First-principles data

When Ba2CaGe2N2 (P21/m) is calculated with DFT-PBEsol, the phonon-limited electrical resistivity at 300 K in the lowest-resistivity direction is 19.92 μΩ·cm, the resistivity anisotropy ρ_max/ρ_min is 77.39, the electron-phonon resistivity at 77 K in the Ziman approximation is 9.14 μΩ·cm, the relative temperature coefficient of the electron-phonon resistivity, d(ln ρ)/dT, at 300 K is 0.380 % per K, the Drude transport lifetime τ_tr at T = 300 K is 20.4 fs and the plasma frequency (PBEsol) is 2.04 eV.
We ran DFT-PBEsol on δ-FeAl3Si2 (Pbcn, no. 60) and found that its phonon-limited electrical resistivity at 300 K in the lowest-resistivity direction is 31.77 μΩ·cm, its resistivity anisotropy ρ_max/ρ_min is 3.05, its electron-phonon resistivity at 77 K in the Ziman approximation is 5.06 μΩ·cm, its relative temperature coefficient of the electron-phonon resistivity, d(ln ρ)/dT, at 300 K is 0.408 % per K, its Drude transport lifetime τ_tr at T = 300 K is 11.1 fs and its plasma frequency (PBEsol) is 2.80 eV.
When CoPdP (P4/nmm) is calculated with DFT-r2SCAN, the phonon-limited electrical resistivity at 300 K in the lowest-resistivity direction is 21.83 μΩ·cm.
We ran DFT-PBEsol on LaRh3B2 (P6/mmm) and found that its phonon-limited electrical resistivity at 300 K in the lowest-resistivity direction is 13.77 μΩ·cm, its resistivity anisotropy ρ_max/ρ_min is 4.32, its electron-phonon resistivity at 77 K in the Ziman approximation is 4.79 μΩ·cm, its relative temperature coefficient of the electron-phonon resistivity, d(ln ρ)/dT, at 300 K is 0.375 % per K, its Drude transport lifetime τ_tr at T = 300 K is 6.6 fs and its plasma frequency (PBEsol) is 5.14 eV.
We ran DFT-PBEsol on ScCoNiSi3 (I4/mmm, no. 139) and found that its phonon-limited electrical resistivity at 300 K in the lowest-resistivity direction is 28.90 μΩ·cm, its resistivity anisotropy ρ_max/ρ_min is 2.43, its electron-phonon resistivity at 77 K in the Ziman approximation is 3.96 μΩ·cm, its relative temperature coefficient of the electron-phonon resistivity, d(ln ρ)/dT, at 300 K is 0.389 % per K, its Drude transport lifetime τ_tr at T = 300 K is 11.1 fs and its plasma frequency (PBEsol) is 3.50 eV.
When Zr2TiC3 (P-3m1, no. 164) is calculated with DFT-r2SCAN, the phonon-limited electrical resistivity at 300 K in the lowest-resistivity direction is 16.32 μΩ·cm.
We ran DFT-r2SCAN on NbCu (Cmcm, no. 63) and found that its phonon-limited electrical resistivity at 300 K in the lowest-resistivity direction is 18.53 μΩ·cm.
We ran DFT-r2SCAN on Y3Se2S2 (C2/m, no. 12) and found that its phonon-limited electrical resistivity at 300 K in the lowest-resistivity direction is 36.75 μΩ·cm.
When LiPd (P-6m2, no. 187) is calculated with DFT-PBEsol, the phonon-limited electrical resistivity at 300 K in the lowest-resistivity direction is 2.78 μΩ·cm, the resistivity anisotropy ρ_max/ρ_min is 3.46, the electron-phonon resistivity at 77 K in the Ziman approximation is 0.55 μΩ·cm, the relative temperature coefficient of the electron-phonon resistivity, d(ln ρ)/dT, at 300 K is 0.370 % per K, the Drude transport lifetime τ_tr at T = 300 K is 33.6 fs and the plasma frequency (PBEsol) is 6.32 eV.
We ran DFT-PBEsol on TiVC2 (R-3m) and found that its phonon-limited electrical resistivity at 300 K in the lowest-resistivity direction is 20.61 μΩ·cm, its resistivity anisotropy ρ_max/ρ_min is 1.12, its electron-phonon resistivity at 77 K in the Ziman approximation is 1.19 μΩ·cm, its relative temperature coefficient of the electron-phonon resistivity, d(ln ρ)/dT, at 300 K is 0.487 % per K, its Drude transport lifetime τ_tr at T = 300 K is 9.7 fs and its plasma frequency (PBEsol) is 4.76 eV.
When Mo3B4 (Immm) is calculated with DFT-r2SCAN, the phonon-limited electrical resistivity at 300 K in the lowest-resistivity direction is 20.37 μΩ·cm.
When La3AsS2 (Immm) is calculated with DFT-PBEsol, the phonon-limited electrical resistivity at 300 K in the lowest-resistivity direction is 16.07 μΩ·cm, the resistivity anisotropy ρ_max/ρ_min is 1.08, the electron-phonon resistivity at 77 K in the Ziman approximation is 2.68 μΩ·cm, the relative temperature coefficient of the electron-phonon resistivity, d(ln ρ)/dT, at 300 K is 0.360 % per K, the Drude transport lifetime τ_tr at T = 300 K is 13.3 fs and the plasma frequency (PBEsol) is 4.72 eV.
We ran DFT-r2SCAN on ScO (Pmmn) and found that its phonon-limited electrical resistivity at 300 K in the lowest-resistivity direction is 24.88 μΩ·cm.
We ran DFT-r2SCAN on Zr2TcIn (P4/mmm, no. 123) and found that its phonon-limited electrical resistivity at 300 K in the lowest-resistivity direction is 31.35 μΩ·cm.
When ScHf5Si4 (Amm2, no. 38) is calculated with DFT-r2SCAN, the phonon-limited electrical resistivity at 300 K in the lowest-resistivity direction is 44.37 μΩ·cm, the resistivity anisotropy ρ_max/ρ_min is 1.24, the electrical resistivity due to phonon scattering at 77 K, calculated with Ziman's formula and the r2SCAN functional is 7.65 μΩ·cm, the r2SCAN phonon-limited TCR at 300 K is 0.374 % per K, the electron transport lifetime τ_tr at 300 K (Drude model, r2SCAN) is 9.4 fs and the r2SCAN plasma frequency is 3.21 eV.
When ZrGe2 (Cmcm, no. 63) is calculated with DFT-r2SCAN, the phonon-limited electrical resistivity at 300 K in the lowest-resistivity direction is 19.96 μΩ·cm.